First-principles data

adsorbate-free Ir (111) facet, Cl atom (in CH3Cl2Si; bonded to Si) of reacted SiMeCl3 (split into CH3Cl2Si (on Ir) and Cl (on Ir)), coverage 0.98 per nm²
functional: r²SCAN ΔSCF on r²SCAN+rVV10 geometries
remark: its lab check passed, but had no case like this; other products may be lower
binding energy Eb of the chlorine 2p3/2 level with respect to the Fermi energy after calibration to one experimental line: 198.73 eV

wurtzite beryllium oxide [P63mc], phosphorus substituting for oxygen (P_O)
functional: DD-RSH-CAM
remark: a further charge may be stable; this method missed its lab check
max. stable charge state q: 5 e
q_min (lowest stable charge state): -1 e

amorphous organosilicate dielectric (SiCOH) with a CH2 bridge fraction of 0.25 (model composition Si32C16O48H32), one Ar atom, at one cell's lowest site, centred 2.85 Å from the nearest atom of the undisturbed glass, closest contact Ar to H 2.88 Å, at rest
functional: r²SCAN+rVV10
remark: the glass is a bond-switching model
QTAIM charge of Ar: 0.00 e
greatest distance moved by any atom of the glass: 0.06 Å
glass-network distortion energy ΔE_dist: 0.00 eV

GaN:Sn (P63mc, [Sn] = 1.2×10²¹ cm⁻³, 2.78% of Ga sites), periodic array of neutral dopants, at the undoped r2SCAN lattice, no spin-orbit coupling
functional: HSE06 on r²SCAN geometries
remark: not checked against measurements
VBM shift upon doping, with host-core alignment: -0.042 eV
Bloch spectral weight of the VB edge: 99 %
atom-projected weight of Sn at the valence band edge EV: 0.4 %
conduction-band shift ΔEc relative to the undoped crystal, aligned at the host cores: -0.274 eV
spectral weight retained by the conduction band edge: 97 %
Sn-projected weight of the conduction-band edge: 4.0 %

gaseous Ga(vinyl)⁻, doublet, anion of: vinylgallium
functional: ωB97X-D3(BJ)
remark: more diffuse functions might bind the anion more; the ion is at best metastable
Hirshfeld charge q(Ga): -0.48 e
vinyl group Hirshfeld charge: -0.52 e
Ga Hirshfeld spin population: 0.79
Hirshfeld spin population on the ethenyl ligand: 0.21

a free-standing (001) film of 6 cation layers cut from polar orthorhombic (Pca21) HfO2, polar axis c, with 1 × (F⁻ added on the positive face and H⁺ added on the negative face) per 26 Å² cell
functional: r²SCAN+rVV10
remark: not checked against measurements
⟨M–O⟩ bond length of 2-coordinated O at the negative polar (P⁻) termination: 2.00 Å
⟨q_Bader⟩ of O bound to 2 cations at the P− face: -1.25 e
⟨M–O⟩ bond length of 3-coordinated O at the negative polar (P⁻) termination: 2.16 Å
⟨q_Bader⟩ of O bound to 3 cations at the P− face: -1.35 e
⟨d(M–OH)⟩ for μ_2-OH on the P− face: 2.16 Å
mean Bader charge of μ_2-OH on the face at the negative end of the polarization: -0.68 e

fourth transition state in the aqueous cleavage of the Si-N bond of Si(NH2)3-NHSiH3 (a cluster model of silicon nitride) by HF2⁻, 3 further explicit waters, etchant at 1 mol/L, associative path; at this point: Si-N breaks
functional: ωB97M-V/SMD//B3LYP-D4
Si(central)–N(leaving) Wiberg index: 0.10
q_IAO(central Si): 1.84 e
partial charge on the leaving nitrogen from intrinsic atomic orbital analysis: -1.02 e

a free-standing (001) film of 4 cation layers cut from polar orthorhombic (Pca21) ZrO2, polar axis c, with 1 × (OH⁻ added on the positive face and H⁺ added on the negative face) per 27 Å² cell
functional: one-shot HSE06 on r²SCAN+rVV10 orbitals and geometries
remark: this method missed its lab check; sensitive to the arrangement of H; the k-mesh can miss a band edge
bulk-referenced IP on the positive side of the polarization: 7.63 eV
IP (bulk VBM, P⁻ surface): 7.69 eV